Q: What does ωB97M-V/SMD//B3LYP-D4 give for the aqueous reaction H3PO4 + Al(OH)2(OAlF2(H2O))(H2O) → P(O)(OH)2(OAlF2(H2O)) + Al(OH)3(H2O) (1 molar in pure water, molecules treated as undissociated, explicit solvent omitted) (remark: checked against only a few measurements)?
A: The Gibbs free energy of reaction at 25 °C is 3.6 kJ/mol and the electronic energy of reaction is 8.5 kJ/mol.

Task: estimate the ωB97M-V/SMD//B3LYP-D4 result for the aqueous reaction HCl + Zr(OH)3(OHf(OH)3) → HfCl(OH)3 + Zr(OH)4 (undissociated molecules at 1 mol/L in pure water, no explicit solvent) (remark: checked against only a few measurements).
Answer: Gibbs free energy of reaction at 25 °C -38.4 kJ/mol and electronic energy of reaction -22.0 kJ/mol

Q: What does ωB97M-V/C-PCM//B3LYP-D4 give for the reaction H₂O + Si(OH)₃(CH₂OH) → CH₃OH + Si(OH)₄ in aqueous solution (1 molar in pure water, molecules treated as undissociated, explicit solvent omitted) (remark: checked against only a few measurements)?
A: The Gibbs free energy of reaction at 25 °C is -124.0 kJ/mol.

Q: What does r²SCAN-D4/SMD//B3LYP-D4 give for the reaction H₂O + SiH₂(OH)(SiH₂OH) → SiH₂(OH)₂ + SiH₃(OH) in aqueous solution (1 molar in pure water, molecules treated as undissociated, explicit solvent omitted) (remark: checked against only a few measurements)?
A: The Gibbs free energy of reaction at 25 °C is -121.7 kJ/mol.

Task: estimate the ωB97M-V/SMD//B3LYP-D4 result for the reaction CH₃C(O)OOH + SiH(OH)(SiH₃)₂ → CH₃COOH + SiH(OH)(SiH₃)(OSiH₃) in aqueous solution (1 molar in pure water, molecules treated as undissociated, explicit solvent omitted) (remark: checked against only a few measurements).
Answer: Gibbs free energy of reaction at 25 °C -530.8 kJ/mol and electronic energy of reaction -539.5 kJ/mol

Q: What does ωB97M-V/SMD//B3LYP-D4 give for the aqueous reaction H11N5Si3 (SMILES N[Si]1(N)N[SiH2]N[SiH2]N1) + H2O → Si(OH)(NH2)2(NHSiH2NHSiH2NH2) (undissociated molecules at 1 mol/L in pure water, no explicit solvent) (remark: checked against only a few measurements)?
A: The Gibbs free energy of reaction at 25 °C is -29.6 kJ/mol and the electronic energy of reaction is -65.0 kJ/mol.

Task: estimate the PBE0-D3(BJ)/SMD//B3LYP-D4 result for the reaction HF + SiH₃(GeH₃) → GeH₂F(SiH₃) + H₂ in aqueous solution (1 molar in pure water, molecules treated as undissociated, explicit solvent omitted) (remark: checked against only a few measurements; the continuum hydrates HF too weakly).
Answer: Gibbs free energy of reaction at 25 °C -16.9 kJ/mol

Task: estimate the ωB97M-V/SMD//B3LYP-D4 result for the aqueous reaction H2O + Si(OH)3(OSi(OH)2(OSi(OH)3)) → Si(OH)4 + Si(OH)3(OSi(OH)3) (undissociated molecules at 1 mol/L in pure water, no explicit solvent) (remark: checked against only a few measurements).
Answer: Gibbs free energy of reaction at 25 °C 6.4 kJ/mol and electronic energy of reaction 36.1 kJ/mol